We ran SOGGA11 on AuCuCs2Br6 (I4/mmm) and found that its calculated electronic band gap is 0.46 eV.
When Al2GaSb3 (P3m1) (at 6 GPa) is calculated with RS-DDH, the calculated direct band gap is 1.376 eV.
When Zn3HgSe2Te2 (R3m) is calculated with MACE-MPA-0 (machine-learned potential), the bulk elastic modulus is 44 GPa.
When HfMg2Ge3O10 (Cm) is calculated with MACE-MPA-0 (machine-learned potential), the atomic volume is 11.7 Å3/atom.